Computed values

| Formula | Space group | System | Theory | Result |
|---|---|---|---|---|
| triclinic ZnIn$_{2}$Se$_{2}$S$_{2}$ | #1 | indium-on-zinc antisite defect | r2SCAN+rVV10 with HSE06 band edges | E(+/0) - E$_{VBM}$ 2.15 eV; E$_{CBM}$ - E(+/0) 0.03 eV |
| chalcopyrite GaAs$_{0.5}$P$_{0.5}$ | - | native phosphorus interstitial | HSE | E(+/0) - E$_{VBM}$ 0.98 eV; E$_{CBM}$ - E(+/0) 1.07 eV; E(0/−) - E$_{VBM}$ 1.02 eV; E$_{CBM}$ - E(0/−) 1.03 eV |